Simulation summary

crystal & system & method & remark & result \\
\hline
Si–N scission of a water-solvated silicon nitride cluster (Si(NH2)3-NHSiH3) by HF in combination with the H3O⁺ cation & 3 additional explicit water molecules, 1 M preassociated etchant, associative pathway & ωB97M-V/SMD//B3LYP-D4 & this method missed its lab check; the change with temperature is unreliable; probably overstates the barrier, as another protonated group would leave first; another path, with a much lower barrier, may be taken instead; ωB97M-V's Si-N barriers are far below those from measured etch rates & free energy of activation ΔG_act (80 °C, max. rise from reactants or any prior minimum) 56.4 kJ/mol; log10 of the pseudo-first-order Eyring rate constant per bond in s⁻¹ at 80 °C and 1 mol/L preassociated etchant 4.5 \\
aqueous oxidation of the Ge-Ge bond of GeH3-GeH3 (a cluster model of germanium) by peracetic acid & 3 extra explicit waters, c(etchant) = 1 mol/L, oxidation in one step & ωB97M-V/SMD//B3LYP-D4 & this method missed its lab check; the change with temperature is unreliable; B3LYP-D4 and ωB97M-V disagree, so the saddle may be misplaced; probably too high, as this functional overestimates saddles with a long O-O bond; ωB97M-V's barriers for Ge and SiGe are far above those from measured etch rates & free energy of activation ΔG_act (80 °C, max. rise from reactants or any prior minimum) 164.8 kJ/mol; log10 of the per-bond transition state theory rate in s⁻¹ at 80 °C in 1 M etchant -11.5 \\
HF-facilitated hydrolytic rupture of the boron–fluorine bond of [B(OH)F2-F]⁻ under aqueous conditions & dissociative mechanism, 3 additional explicit waters, etchant concentration 1 mol/L & ωB97M-V/SMD//B3LYP-D4 & this method missed its lab check; the change with temperature is unreliable; rough, as its top isn't a saddle & free energy of activation ΔG_act (80 °C, max. rise from reactants or any prior minimum) 93.3 kJ/mol; log10 of the per-bond transition state theory rate in s⁻¹ at 80 °C in 1 M etchant -0.9 \\
aqueous Si-O scission with HF2⁻ as the etching species (Si(OSiH3)2(OH)-OH cluster for SiO2) & 3 additional explicit water molecules, 1 M etchant, associative mechanism & ωB97M-V/SMD//B3LYP-D4 & this method missed its lab check; the change with temperature is unreliable & free energy of activation ΔG_act (80 °C, max. rise from reactants or any prior minimum) 61.1 kJ/mol; log10 of the per-bond transition state theory rate in s⁻¹ at 80 °C in 1 M etchant 3.8 \\
oxidation of the Si-Si bond in the silicon cluster model SiH(SiH3)2-SiH3 by HOCl in aqueous solution & 3 extra explicit waters, c(etchant) = 1 mol/L, oxidation in one step & ωB97M-V/SMD//B3LYP-D4 & this method missed its lab check; the change with temperature is unreliable & free energy of activation ΔG_act (80 °C, max. rise from reactants or any prior minimum) 117.9 kJ/mol; log10 of the per-bond transition state theory rate in s⁻¹ at 80 °C in 1 M etchant -4.6 \\
HF/HCl-induced Ge–Si scission in GeH2(SiH3)-SiH3 (a cluster mimicking SiGe) in aqueous medium & reactants plus 3 explicit H2O, preformed etchant complex conc. 1 M, direct non-adduct route & ωB97M-V/SMD//B3LYP-D4 & this method missed its lab check; the change with temperature is unreliable; ωB97M-V's barriers for Ge and SiGe are far above those from measured etch rates & free energy of activation ΔG_act (80 °C, max. rise from reactants or any prior minimum) 180.6 kJ/mol; log10 of the pseudo-first-order Eyring rate constant per bond in s⁻¹ at 80 °C and 1 mol/L preassociated etchant -13.8 \\
aqueous Sn-O scission with OH⁻ as the etching species (Sn(OH)3-OSn(OH)3 cluster for SnO2) & hydrolytic pathway, 1 M etchant, 4 added explicit waters & ωB97M-V/SMD//B3LYP-D4 & this method missed its lab check; the change with temperature is unreliable; the metal has fewer neighbors than in many solids, so may react far more easily than its film; the metal may hold too few waters; ωB97M-V's barriers on metals are below measured ones; forms with a further bridge, which can be much lower, were left out & free energy of activation ΔG_act (80 °C, max. rise from reactants or any prior minimum) 45.2 kJ/mol; log10 of the per-bond transition state theory rate in s⁻¹ at 80 °C in 1 M etchant 6.2 \\
aqueous-phase Si–Br cleavage through HF attack on a SiH2(SiH3)–Br cluster representing silicon after halogen etching & 3 additional explicit water molecules, 1 M etchant, associative mechanism & ωB97M-V/SMD//B3LYP-D4 & this method missed its lab check; the change with temperature is unreliable; rough, as its top isn't a saddle & free energy of activation ΔG_act (80 °C, max. rise from reactants or any prior minimum) 37.5 kJ/mol; log10 of the per-bond transition state theory rate in s⁻¹ at 80 °C in 1 M etchant 7.3 \\